SnBr2 (tin(II) bromide), two-dimensional structure by LDA -> calculated Eg^dir 2.632 eV
orthorhombic ScBN2 (space group Aem2), in the unit cell of GaBN2 by rev-vdW-DF2 (remark: doubtful) -> directionally averaged hole effective mass (harmonic mean) 1.339 mₑ
tetragonal SnMgO2 (space group P4/nmm) by PBE+D3(BJ) -> lattice parameter a 3.879 angstrom, lattice constant c 7.683 angstrom, density ρ 5.028 g/cc, mean distance to the closest neighbouring atom 2.061 angstrom
Cu3Au-type Pt3Zn by PET-MAD-S 1.6 (machine-learned potential) -> heat of formation -0.4 eV/atom